Calculated properties

Task: estimate the DFT (PBE) result for CeAu4Si2 (space group Cmmm) (+3% biaxial strain in the (100) plane).
Answer: d_max from Si to its first coordination shell 2.590 Å and lattice strain Δd/d0 of the (100) planes -3.034 %

Q: What does r2SCAN meta-GGA give for NiSi (space group #59)?
A: The d_max from Si to its first coordination shell is 2.372 Å.

Q: What does DFT (PBE) give for ordered CoNiSi₀.₇₅Ge₀.₂₅ (space group #6) (under uniaxial strain of +2% in the [010] direction)?
A: The d_max from Si to its first coordination shell is 2.723 Å and the avg. transverse strain εT is -0.715 %.

Task: estimate the DFT (PBE) result for SiO₂ (space group #5) (+1.5% biaxial strain parallel to (001)).
Answer: d_max from Si to its first coordination shell 1.656 Å and lattice strain Δd/d0 of the (001) planes -1.167 %

Q: What does DFT (PBEsol) give for PtZrSi (space group #62) (+0.75% biaxial strain parallel to (001))?
A: The d_max from Si to its first coordination shell is 2.840 Å and the lattice strain Δd/d0 of the (001) planes is -0.516 %.

Task: estimate the DFT (PBEsol) result for In2GeSiO7 (space group Cm) (+2% biaxial strain in the (001) plane).
Answer: d_max from Si to its first coordination shell 1.653 Å and lattice strain Δd/d0 of the (001) planes -2.066 %

Task: estimate the DFT (PBE) result for CoIr2NiSi4 (space group Pm) (at 12 GPa).
Answer: d_max from Si to its first coordination shell 2.706 Å and volume strain εV -6.992 %

Q: What does DFT (PBE) give for Sn₃Si₂C₃ (space group #38) (9 GPa)?
A: The d_max from Si to its first coordination shell is 2.569 Å and the volume strain εV is -10.81 %.

Q: What does DFT (PBE) give for ordered Si₁.₅Ge₁.₅N₄ (space group #6) (+2.4% biaxial strain parallel to (001))?
A: The d_max from Si to its first coordination shell is 1.813 Å and the lattice strain Δd/d0 of the (001) planes is -1.747 %.

Task: estimate the DFT (PBE) result for Ge₂Si (space group #12) (8 GPa).
Answer: d_max from Si to its first coordination shell 2.364 Å and volume strain εV -8.812 %

Task: estimate the DFT (PBE) result for GeSi₂O₆ (space group #5) (+1.2% biaxial strain parallel to (010)).
Answer: d_max from Si to its first coordination shell 1.648 Å and lattice strain Δd/d0 of the (010) planes -0.410 %

Task: estimate the DFT (PBE) result for ordered Zr₀.₅Ti₀.₅NbSi₂ (space group #25) (10 GPa).
Answer: d_max from Si to its first coordination shell 2.950 Å and volume strain εV -6.326 %

Task: estimate the DFT (PBEsol) result for Mo₂WSi₆ (space group #21) (+1% biaxial strain parallel to (010)).
Answer: d_max from Si to its first coordination shell 2.688 Å and lattice strain Δd/d0 of the (010) planes -0.462 %

Task: estimate the DFT (PBEsol) result for Ru₆YLaSi₄ (space group #47).
Answer: d_max from Si to its first coordination shell 2.424 Å

Q: What does DFT (PBE) give for ordered Zr₀.₅Ti₀.₅Si (space group #11) (+0.8% biaxial strain parallel to (001))?
A: The d_max from Si to its first coordination shell is 2.874 Å and the lattice strain Δd/d0 of the (001) planes is -0.662 %.

Q: What does DFT (PBEsol) give for Si₄C₃Ge (space group #6) (-2% biaxial strain parallel to (001))?
A: The d_max from Si to its first coordination shell is 2.271 Å and the lattice strain Δd/d0 of the (001) planes is 1.624 %.

Task: estimate the DFT (PBEsol) result for Co₃GeSi₂ (space group #65) (-1% biaxial strain parallel to (010)).
Answer: d_max from Si to its first coordination shell 2.839 Å and lattice strain Δd/d0 of the (010) planes 1.286 %

Task: estimate the DFT-LDA result for ordered Ge₀.₃₇₅Si₀.₆₂₅ (space group #38).
Answer: d_max from Si to its first coordination shell 2.388 Å

Task: estimate the r2SCAN meta-GGA result for TaTiGe₂Si₂ (space group #22) (under uniaxial strain of -1.5% in the [100] direction).
Answer: d_max from Si to its first coordination shell 3.323 Å and avg. transverse strain εT 0.242 %

Task: estimate the DFT (PBEsol) result for ordered Hf₀.₅Ti₀.₅GeSi (space group #5) (+1.2% biaxial strain parallel to (001)).
Answer: d_max from Si to its first coordination shell 3.338 Å and lattice strain Δd/d0 of the (001) planes -0.369 %

Q: What does PBE+D3(BJ) give for Hg₆Si₂O₇ (space group #12) (under uniaxial strain of +1.6% in the [100] direction)?
A: The d_max from Si to its first coordination shell is 1.659 Å and the avg. transverse strain εT is -0.721 %.

Task: estimate the DFT (PBEsol) result for ordered Ge₀.₂₅Si₀.₇₅O₂ (space group #65) (+3% biaxial strain parallel to (001)).
Answer: d_max from Si to its first coordination shell 1.927 Å and lattice strain Δd/d0 of the (001) planes -1.453 %

Task: estimate the r2SCAN meta-GGA result for ordered Ge₀.₇₅Si₀.₂₅O₂ (space group #10) (+2% biaxial strain parallel to (100)).
Answer: d_max from Si to its first coordination shell 1.838 Å and lattice strain Δd/d0 of the (100) planes -2.012 %

Task: estimate the DFT (PBE) result for ZnPdSr₂Si₆ (space group #8) (15 GPa).
Answer: d_max from Si to its first coordination shell 2.436 Å and volume strain εV -13.26 %